Within DFT-LDA, In4GaAsSb4 in R3m (pressurized to 6 GPa) is found to have a theoretical band gap of 0.00 eV.
SbVO4 in C2 was studied in AK13, where its theoretical band gap equals 2.61 eV.
Within DD-r2SCANH+SOC, Ba2Y2AgAuSe2Te4 in Amm2 is found to have a theoretical band gap of 1.59 eV.
CsNa5H4F2 in Cmmm was studied in HSE06 hybrid DFT, where its theoretical band gap equals 4.16 eV.